Simulation summary

Compound & Symmetry & System & Functional & Remark & Result \\
\hline
Ti$_3$NbSb$_2$P$_2$ & P3m1 & - & r2SCAN & - & frequency of the lowest Γ-point optical mode (negative values denote imaginary frequencies) 97.67 1/cm \\
In5AlP6 & P3m1 & - & r2SCAN & - & frequency of the lowest Γ-point optical mode (negative values denote imaginary frequencies) 36.46 1/cm; Tr(κ$_L$)/3 at room temperature 36.68 W m⁻¹ K⁻¹; lattice thermal conductivity κ$_⊥$ (normal to c) at room temperature 41.37 W m⁻¹ K⁻¹; direction-averaged lattice contribution to the thermal conductivity at room temperature with every element isotopically pure 36.88 W m⁻¹ K⁻¹ \\
Hg4CdSe2Te3 & Imm2 & +1% biaxial strain in the (010) plane, other dimensions held & Stillinger-Weber (force field) & - & frequency of the lowest Γ-point optical mode (negative values denote imaginary frequencies) 32.28 1/cm \\
RuCoPbO$_6$ (ruthenium cobalt lead oxide) & P312 & at 8 GPa & PBEsol & doubtful & frequency of the lowest Γ-point optical mode (negative values denote imaginary frequencies) 52.96 1/cm \\
MgPb$_2$SnSe$_4$ (magnesium lead tin selenide) & C2/m & at 1 GPa & PBEsol & - & frequency of the lowest Γ-point optical mode (negative values denote imaginary frequencies) 49.60 1/cm \\
Ac$_2$SeSBr$_2$ & P-4m2 & (001)-plane biaxial strain: +0.5% & r2SCAN & - & frequency of the lowest Γ-point optical mode (negative values denote imaginary frequencies) 53.54 1/cm; mean clamped-ion dielectric constant 4.543; n$_{avg}$ (long-wavelength limit, mean over directions) 2.132; extraordinary minus ordinary refractive index -0.105 \\
stannite copper zinc germanium sulfide & I-42m & under uniaxial strain of +2.4% in the [001] direction & HSE06 & - & frequency of the lowest Γ-point optical mode (negative values denote imaginary frequencies) 82.41 1/cm \\
ordered ZrSe$_{0.5}$S$_{0.5}$ & Imma & - & PBEsol & - & frequency of the lowest Γ-point optical mode (negative values denote imaginary frequencies) 40.95 1/cm \\
PNO$_2$F$_6$ & Cmmm & at 2 GPa & HSE06+D3 & - & frequency of the lowest Γ-point optical mode (negative values denote imaginary frequencies) 28.72 1/cm \\
Ga3AlAs2Sb2 & R3m & +2% uniaxial strain along [1-100], other dimensions held & GAM & - & frequency of the lowest Γ-point optical mode (negative values denote imaginary frequencies) 42.36 1/cm \\
SnHfS$_2$Se$_2$ & C2/m & - & rVV10 & - & frequency of the lowest Γ-point optical mode (negative values denote imaginary frequencies) 25.69 1/cm \\
VAl2 & P6/mmm & - & PBEsol & - & frequency of the lowest Γ-point optical mode (negative values denote imaginary frequencies) -37.55 1/cm \\
ordered Mg$_{0.2}$Zn$_{0.8}$Se$_{0.4}$Te$_{0.6}$ & R3m & +2% strain along the [1-100] axis, no transverse cell relaxation & PBEsol & - & frequency of the lowest Γ-point optical mode (negative values denote imaginary frequencies) 26.92 1/cm \\
TiGaSi (titanium gallium silicide) & Cmcm & (001)-plane biaxial strain: +2.4% & SevenNet-0 (machine-learned potential) & - & frequency of the lowest Γ-point optical mode (negative values denote imaginary frequencies) 57.89 1/cm \\
Ba5Te3SSe & Cm & - & PBEsol & - & frequency of the lowest Γ-point optical mode (negative values denote imaginary frequencies) 45.62 1/cm \\
Sc$_2$RuNi intermetallic & P4/mmm & at 5 GPa & SevenNet-0 (machine-learned potential) & - & frequency of the lowest Γ-point optical mode (negative values denote imaginary frequencies) 69.67 1/cm \\